First-principles data

adsorbed SiClN(CH3)2 on Si/Ti-terminated Ti5Si3(0001) was studied in r2SCAN+rVV10//rev-vdW-DF2 (remark: the same calculation in rev-vdW-DF2 missed its lab check; run without spin, with rev-vdW-DF2's change with spin added; the program warned about an electronic state; some starts fell apart, so it may be short-lived), where its ΔEf (references: CH4(g), NH3(g), SiH4(g), HCl(g), H2(g)) equals -1.68 eV. Within r2SCAN ΔSCF, an O atom (neighbours Ga at 1.89 Å (which has 4 O), In at 2.05 Å (4 O), In at 2.10 Å (5 O); 2.53 Å from the defect) at an O vacancy (charge +2; the missing O was bonded to 3 In and 1 Ga; nearest metals In at 2.2 Å, Ga at 2.3 Å, In at 2.5 Å, In at 2.6 Å and Ga at 3.8 Å) in amorphous In-Ga oxide (In:Ga = 1:1) (remark: not checked against measurements; a learned potential made the glass; without the cell's charged background, about 0.2 eV higher per unit of positive charge) is found to have an O 1s chemical shift in binding energy, referenced to the average of all O sites in the defect-free film of 0.92 eV. Within B2GP-PLYP-D3(BJ)//ωB97X-D3(BJ), the gas-phase dissociation GaCl(OMe) → GaCl + OCH3 (remark: not checked against measurements) is found to have a BDE at 0 K of 1.53 eV. Within optB88-vdW//rev-vdW-DF2, Pt(MeCp)(CH3) adsorbed on Si-terminated PtSi(011) (axes b < a < c) (remark: the same calculation in rev-vdW-DF2 missed its lab check) is found to have a formation energy (reference species: Pt(s), CH4(g), H2(g)) of 5.81 eV. Within DFT-r2SCAN, a Ge–vacancy defect pair (Ge_Nb–V_Nb) in bcc columbium (in the lowest-energy configuration along its migration path) (remark: the same calculation in PBEsol missed its lab check) is found to have a V_rel of -11.8 Å^3. the gas-phase reaction SiCl3(NHiPr) → SiCl3(NH2) + propene was studied in CCSD(T)//PBE0-D3(BJ) (remark: not checked against measurements), where its ΔH_rxn at 298 K equals 71.4 kJ/mol. A Mn-for-Ga substitution in wurtzite gallium mononitride (charge state 0, 4 unpaired spins, defect concentration 1e20 cm⁻³, isotropic average) was studied in HSE06 (partly with r2SCAN force constants) + T-matrix and Boltzmann transport (remark: the same calculation in r2SCAN missed its lab check; leaves out scattering by the defect's spin or reorientation; from a small supercell, whose images affect the defect strongly), where its lattice thermal conductivity reduction at 300 K equals 59 % and its defect contribution to the thermal resistivity at 300 K equals 6.1 m K/kW. Within DFT-r2SCAN, F solute atom at a CSL interface of Mo(110) and Ti(0001) (one impurity atom per 1.05 nm², near-coincidence match of 15:14 surface cells, in-plane rotation 0.4°, misfit accommodated by straining the titanium 1.4% and -0.6%) (remark: not checked against measurements; an idealized interface, with no sites tried inside the Ti; the partner has distorted; a lower, rearranged form isn't counted; the host has moments that may be an artifact) is found to have a fracture-surface segregation energy of a solute in Mo, from a bulk substitutional site to the Mo fracture surface, negative if bound of -5.28 eV. HF-mediated Si–N bond cleavage in the SiF3-N(SiH3)2 cluster model of SiN_x in water (plus 3 explicit H2O, etchant conc. 1 M, proceeding associatively) was studied in PBE0-D3(BJ)/SMD//B3LYP-D4 (remark: this method missed its lab check; the change with temperature is unreliable; ωB97M-V's Si-N barriers are far below those from measured etch rates), where its log10 of the Eyring rate constant per bond (s⁻¹) at 80 °C and 1 M etchant equals 5.8. Within harmonic transition-state theory on optB88-vdW//rev-vdW-DF2, the reaction Ta((CH3)3CNH)(NH2)* + H* → Ta(NH2)* + (CH3)3CNH2* on N-terminated ε-TaN(10-11) (remark: the same calculation in rev-vdW-DF2 missed its lab check on barriers) is found to have a base-10 logarithm of the per-site forward rate constant in s⁻¹ at 200 °C and unit coverages of -9.6, a base-10 logarithm of the per-site forward rate constant in s⁻¹ at 300 °C and unit coverages of -5.5, a base-10 logarithm of the per-site forward rate constant in s⁻¹ at 400 °C and unit coverages of -2.6 and a base-10 logarithm of the per-site reverse rate constant in s⁻¹ at 300 °C and unit coverages of 5.4. A Ga atom (with a share of the trapped electrons; neighbours O at 1.92, 1.94 and 1.94 Å; nearest metal Zn at 2.48 Å; 3.1 Å from the defect) at interstitial H (charge -1; as a hydroxyl; nearest metals Ga at 2.4 Å, Ga at 2.5 Å, Zn at 2.8 Å, Ga at 2.9 Å and Ga at 3.1 Å) in amorphous InGaZnO4 was studied in DFT-r2SCAN (remark: such values missed their lab check; a learned potential made the glass; metals trap two of the electrons, and in HSE06 such forms are almost never as stable as charge +1), where its C_Q (e²qQ/h) of ⁷¹Ga equals -26.5 MHz and its quadrupolar asymmetry equals 0.08. Cu on a lattice site in cubic carbon [#227] (charge 0, spin 3/2, about Td symmetry, nucleus: C with 3 C at 1.50 Å and 1 Cu at 1.79 Å, 1.79 Å from the atom with the most spin, mean of 4 alike) was studied in DFT-HSE06, where its A_iso(¹³C) equals 23.8 MHz, its axial component b of the carbon-13 hyperfine tensor (A∥ = a + 2b) equals 15.6 MHz, its atomic spin population (Voronoi partitioning) equals 0.380 electrons, its s-orbital spin population in the atom's PAW sphere equals 0.018 electrons and its p-orbital spin population in the atom's PAW sphere equals 0.249 electrons. Within PBE0-D3(BJ) on r2SCAN+rVV10 geometries, the reaction Si-O + NH3 → Si-NH2 + H-O of one molecule with one Si-O bond in porous organosilicate glass (SiCOH) with two methyl groups to three Si (modelled as Si27C18O45H54) (at one 1.64 Å bond picked for a low transition state, with the attacked Si bonded to 3 O and 1 C, and the leaving O to 2 Si at an angle of 128° to the bond) (remark: barely checked against measurements; the glass is a bond-switching model; probably about 0.2 eV too low, to judge by coupled cluster on molecules) is found to have a TS energy (relative to the isolated molecule and bare glass) of 0.99 eV and an ETS − E(lowest state of the molecule beside the bond) of 1.07 eV. the first transition state in the aqueous cleavage of the Si-N bond of Si(NH2)2F-NH2 (a cluster model of silicon nitride) by HF with H3O⁺ (3 further explicit waters, etchant at 1 mol/L, its parts already together, associative path; at this point: Si-F forms and 3 H transfers) was studied in B3LYP-D4/C-PCM, where its Si-N bond distance (bond to the leaving group) equals 1.679 angstrom, its magnitude of the imaginary vibrational frequency equals 136 cm-1, its length of the partially formed Si-F bond equals 2.433 angstrom and its bond angle between the attacking and departing groups equals 79 deg. Within optB86b-vdW, the ZrS2 (top)/GaSe (bottom) bilayer with antiparallel orientation and AbbA BaC stacking (sites labeled bottom to top, uppercase for anions and lowercase for cations, strained to the same lattice parameter) (remark: not checked against measurements) is found to have a valence band edge referenced to the upper vacuum level of -6.019 eV and an EC − E_vac,top of -5.386 eV. [Fe(OH)3(H2O)3](aq) ⇌ [Fe(OH)4]⁻(aq) + 2 H2O + H⁺(aq) was studied in PBE0-D3(BJ)/SMD//B3LYP-D4 with 12 explicit outer waters (remark: the same calculation in ωB97M-V/SMD missed its lab check; the method's mean absolute error on like measurements is 2.2 log units), where its pKa value at 25 °C equals 4.2. Cu lattice sites left vacant at random in tetragonal copper dialuminide [#140] (36% of Cu sites, equivalent to 11.9 per 100 total lattice sites) was studied in DFT-PBEsol (remark: a cell changed shape, which a film might not allow), where its typical nearest-neighbour Cu–Cu separation equals 2.48 angstrom, its typical nearest-neighbor distance from Cu to Al equals 2.45 angstrom and its typical nearest-neighbour Al–Al separation equals 2.73 angstrom. Within HSE06 on r2SCAN geometries, an O atom (bonded to 3 In and 1 Zn; 2.91 Å from the defect) at an O vacancy (charge 0; the missing O was bonded to 4 In; nearest metals In at 1.9 Å, In at 2.0 Å, In at 2.6 Å, In at 2.6 Å and In at 3.6 Å) in amorphous phase of In-Ga-Zn-O with 3:1:1 cation stoichiometry (remark: such values missed their lab check; a learned potential made the glass) is found to have a ¹⁷O NMR quadrupolar coupling parameter C_Q of 1.34 MHz. the aqueous cleavage of the Si-N bond of Si(OPO(OH)2)(OH)2-NHSiH3 (a cluster model of nitride in phosphoric acid) by F⁻ (plus 3 explicit H2O, etchant conc. 1 M, proceeding associatively) was studied in ωB97M-V/C-PCM//B3LYP-D4 (remark: this method missed its lab check; the change with temperature is unreliable; ωB97M-V's Si-N barriers are far below those from measured etch rates), where its log10 of the Eyring rate constant per bond (s⁻¹) at 80 °C and 1 M etchant equals 5.1. Within HISS, a Li-for-Ga substitution in monoclinic gallium sesquioxide (4-coordinate Ga site, mean Ga–O bond length 1.84 Å, spin-only moments 3 μB (charge +1) and 2 μB (charge 0), charge 0 in a higher-lying local minimum) (remark: the spin is unsure; such barriers missed their lab check, and real ones can be far lower) is found to have an Eb (Marcus), electron capture, q = +1 of 0.85 eV. Within ωB97M-V//ωB97X-D3(BJ), the gas-phase dissociative electron attachment e⁻ + Hdmpd → CH3C(CH)CH3⁻ + CH3CCH2 (parent molecule: 2,4-dimethyl-1,3-pentadiene) (remark: not checked against measurements) is found to have a thermochemical onset at 0 K of 3.96 eV. Within DFT-r2SCAN, Ti-substituted ZnO in the rocksalt structure (cation-site occupancy: 2.08% Ti, 2.08% compensating vacancies) (fully relaxed Zn46TiO48 supercell, one special quasi-random structure) (remark: not checked against measurements) is found to have a lattice parameter a of 4.267 angstrom. Within ωB97M(2)//PBE0-D3(BJ), the gas-phase reaction PdCp(allyl) + HF → Pd(allyl)F + CpH (remark: not checked against measurements; the saddle lies below the separated products; the barrier from the reactants' complex may be much higher) is found to have a ΔH‡ (298 K), one step, relative to separated reactants of 54.9 kJ/mol. gaseous GaH(OMe)2⁺ (doublet, rearranged, cation of: hydridodimethoxogallium) was studied in ωB97X-D3(BJ), where its shortest d(Ga–H) equals 1.517 angstrom and its shortest d(Ga–O) equals 1.747 angstrom. The reaction O-[C3H9Si]* + AlMe3 → O-AlMe2* + [C3H9Si]Me (AlMe3 = trimethylaluminium) at a full inhibitor layer of (dimethylamino)trimethylsilane (bound by SiMe3(NMe2) + H* → SiC3H9* + C2H7N; 2.7 per nm²) on amorphous Al2O3 with 7.2 OH per nm² (1.11 nm² cell, gas at 10 Pa) was studied in transition-state theory on ωB97M-V//r2SCAN+rVV10 (remark: not checked against measurements; one patch of a glass that a learned potential made; the slab has a lower form; with estimated vibrations), where its log10 of the net turnover frequency in s⁻¹ at 150 °C, neglecting competing reactions equals -8.2, its log10 of the net turnover frequency in s⁻¹ at 250 °C, neglecting competing reactions equals -7.1 and its log10 of the net turnover frequency in s⁻¹ at 350 °C, neglecting competing reactions equals -6.3. Ca:Hf0.5Zr0.5O2, tetragonal P42/nmc, 3.12% cation-site substitution with 1.56% compensating and 3.12% additional uncompensated O-site vacancies (fully relaxed Zr16Hf15CaO61 supercell, one special quasi-random structure) was studied in DFT (LDA) (remark: not checked against measurements), where its tr(ε∞)/3 equals 5.87. Within ωB97M-V/SMD//B3LYP-D4, the second transition state in the aqueous cleavage of the Si-O bond of Si(OH)3-OSi(OSiH3)3 (a cluster model of SiO2) by HF (3 further explicit waters, etchant at 1 mol/L, associative path; at this point: H transfer) is found to have a Wiberg bond index of the Si–O bond to the leaving group of 0.64, an IAO net charge q(Si) of the central atom of 1.91 e and a leaving O atom charge (IAO) of -1.01 e. BuNH2 adsorbed on bare TiN(100) (coverage 0.86 per nm², intact) was studied in r2SCAN+rVV10, where its net QTAIM charge of the adsorbate equals -0.01 e and its adsorbate-induced work function change equals -0.65 eV. hcp Ru (11-21)[1-100] symmetric tilt grain boundary containing Ag (one solute per 0.84 nm² of boundary area) was studied in DFT-r2SCAN (remark: this method missed its lab check), where its solute binding energy at the most stable site relative to a substitutional site in bulk Ru, negative if bound equals -0.49 eV. Within ωB97M-V//PBE0-D3(BJ), the gas-phase reaction Hf(NHiPr)(NMe2)3 → HfH(NMe2)3 + HN=CMe2 (remark: not checked against measurements) is found to have a ΔH_rxn at 298 K of 172.4 kJ/mol, a Gibbs energy change on reaction at 298 K and 1 bar of 120 kJ/mol, a Gibbs energy change on reaction at 500 K and 1 bar of 82 kJ/mol and a Gibbs energy change on reaction at 700 K and 1 bar of 43 kJ/mol. The reaction [C4H10O3P]* + Mo(CO)6 → [C4H10O3P]Mo(CO)5* + CO at a full inhibitor layer of butylphosphonic acid (bound by BuPO3H2 → PC4H10O3* + ½ H2; 5.9 per nm²), less one molecule per cell, on clean (110) facet of Mo (1.54 nm² of surface per supercell) was studied in rev-vdW-DF2//r2SCAN+rVV10 (remark: not checked against measurements; from a constrained structure, not a true saddle; the reference layer relaxed to a lower form), where its TS energy relative to separated reactants equals 5.70 eV and its Ea from the adsorbed state equals 6.05 eV. an isolated neutral V–Ag atom pair (lowest-lying state found, classical elastic scattering, repulsive part of the interaction, vs. relative kinetic energy) was studied in scalar-relativistic MP2 (remark: not checked against measurements; less sure, as one determinant describes the pair poorly), where its momentum-transfer cross section at 100 eV equals 3.99 Å², its momentum-transfer cross section at 300 eV equals 2.49 Å², its momentum-transfer cross section at 1000 eV equals 1.38 Å² and its momentum-transfer cross section at 3000 eV equals 0.722 Å².